According to WC, PtAgRu6 (P2/m) has an electronic DOS in a window of about ±0.2 eV centered on the Fermi energy of 0.922 states/eV per atom. At the HSE06 level, zirconium oxide (P4₂/nmc) ([100]–[001] shear strain: +0.75%) shows a computed direct gap Eg,dir of 5.833 eV, a strain energy Es of 0.057 meV atom⁻¹ and a stress in shear of 0.225 GPa. Experimentally, ZrO2 (tetragonal, P42/nmc) has a smallest direct gap of 5.87 eV (film, nanostructure, 5 nm layers in Al2O3 nanolaminate, Al2O3 absorption subtracted, optical transmission and reflection). According to PET-OMAD-S (machine-learned potential), BeMg₆Te₇ (R3) has a bulk modulus K of 37 GPa. At the PBE0 level, MnAs2O6 (P-31m) (spins up-up-down) shows a maximum local spin moment of 4.620 Bohr magnetons and an E − E(FM start) of -4.517 meV per Mn atom. At the r2SCAN level, Cu₂ZnPbS₄ (I-42m) shows an E_form of -0.48 eV atom⁻¹. According to r2SCAN, AuSnSb (P2₁3) has an E_form of -0.11 eV atom⁻¹. At the AM05 level, Mg2CrN3 (C2/c) shows an electronic DOS in a window of about ±0.4 eV centered on the Fermi energy of 0.289 states/eV per atom, a spin polarization near EF of 91.79 % and a maximum local spin moment of 1.102 Bohr magnetons. According to PBEsol, Rh4Fe (R-3m) (at 4 GPa) has a volume per atom of 12.9 Å³ per atom. According to PBEsol, PdAgSb₄ (P4/mmm) has a volume per atom of 24.6 Å³ per atom. According to RPA@PBEsol, TiVCo₄ (F-43m) (remark: doubtful: it includes the strain energy of another functional's geometry) has an E_form of -0.05 eV atom⁻¹. At the DD-PBE0 level, C₁₀H₆O₆ (C2/c) (under 6 GPa pressure) shows a computed direct gap Eg,dir of 3.755 eV. According to MACE-MPA-0+D3(BJ) (machine-learned potential), ordered TiSi₀.₅Ge₀.₅O₄ (I-4m2) has a lowest Γ-point phonon frequency excluding acoustic modes (imaginary reported as negative) of 108.8 cm-1. At the PBEsol level, Ta3Ir4Ag (P4/mmm) shows a volume per atom of 15.7 Å³ per atom. At the HSE06 level, InCdSb (R3m) shows an electronic DOS in a window of about ±0.2 eV centered on the Fermi energy of 0.381 states/eV per atom. At the PBEsol level, ZrTi₂Pt₃Si₃ (P3m1) (-1% (0001) biaxial strain) shows a hole effective mass (harmonic mean over directions) of 0.675 m0, a strain energy Es of 3.554 meV atom⁻¹ and a half-trace of the in-plane stress tensor (compression negative) of -3.215 GPa. At the PBEsol level, Cu6AuSn (P-6m2) shows a C33 of 233.6 GPa, a C44 of 34.84 GPa, an isotropic Poisson ratio (VRH) of 0.382, a longitudinal wave velocity of the polycrystalline aggregate of 4.295 km/s, a vt (polycrystal) of 1.874 km/s and a Debye temperature from elastic constants of 266.2 K. According to HSE06, BeMgGe₂P₄ (I-4) has a computed direct gap Eg,dir of 2.031 eV. According to r2SCAN, Ag₂CoSnS₄ (I-4) ((001) biaxial strain, ε∥ = +1%, ε⊥ = 0) has a net magnetization of 0.00 Bohr magnetons per atom. According to r2SCAN, α-tungstic oxide (P4/nmm) ([001]–[100] shear strain: +0.75%) has a computed direct gap Eg,dir of 0.921 eV. When unstrained WO3 (P21/c) is measured, the smallest direct gap is 3.5 eV (direct optical gap, photoelectrochemical). At the OFR2 level, NiSe2 (P63/mmc) (remark: doubtful: it includes the strain energy of another functional's geometry) shows a relative energy (pyrite phase = 0) of 132.4 meV atom⁻¹. At the PBEsol level, AgMn₂GaSe₄ (I-42m) (remark: not the ground state) shows an E_form of -0.32 eV atom⁻¹. According to r2SCAN, Na₂ScInCl₆ (R3) (uniaxial strain ε = +0.75% along [1-100]) has a computed E_gap of 2.79 eV. At the PBEsol+DMFT level, HfZr₂CoNi₂Al₃ (Amm2) (+2% (001) biaxial strain) shows a largest screened d-shell local moment in the paramagnetic phase of 0.135 Bohr magnetons, a max. d-shell μ_inst of 1.363 Bohr magnetons and a mass enhancement m*/m of 1.127. At the PBEsol+DMFT level, Ir₄Mn (C2/m) shows a largest screened d-shell local moment in the paramagnetic phase of 2.521 Bohr magnetons and a max. d-shell μ_inst of 3.015 Bohr magnetons. According to rVV10, C₆H₈O₄ (P1) (remark: doubtful) has a hole effective mass (harmonic mean over directions) of 4.841 m0. At the PBEsol level, MgHfNbC (P2/m) shows a Debye temperature from elastic constants of 347.2 K. According to PBEsol, ZnIrH₆ (R-3) has an electronic DOS in a window of about ±0.2 eV centered on the Fermi energy of 0.136 states/eV per atom. According to HSE06, VRh₈ (I4/mmm) (under 9 GPa pressure) has a computed E_gap of 0.00 eV. At the GW (G0W0@r2SCAN) level, InGa₆As₇ (R3m) (-0.8% (0001) biaxial strain) shows a computed direct gap Eg,dir of 1.162 eV. According to PBEsol, CrW₃C₂N₂ (P3m1) has an electronic DOS in a window of about ±0.2 eV centered on the Fermi energy of 0.338 states/eV per atom, a polycrystalline shear modulus in the Voigt-Reuss-Hill approximation of 266.4 GPa, a Young's modulus (Voigt–Reuss–Hill average) of 651.2 GPa, a C11 of 699.0 GPa, a C12 of 195.6 GPa and a C13 of 221.2 GPa. At the rev-vdW-DF2 level, ordered GaTe₀.₆₂₅Se₀.₃₇₅ (Pm) (Pm configuration, 36% heteroatomic pairs) shows an E_form of -0.39 eV atom⁻¹. At the HSE06 level, Mo3Fe (Pm-3n) (on the lattice of V3Fe) shows a spin polarization near EF of 1.07 %, a polycrystalline shear modulus in the Voigt-Reuss-Hill approximation of 183.0 GPa, a Young's modulus (Voigt–Reuss–Hill average) of 492.2 GPa, a C11 of 997.8 GPa, a C12 of 292.6 GPa and a C44 of 114.2 GPa.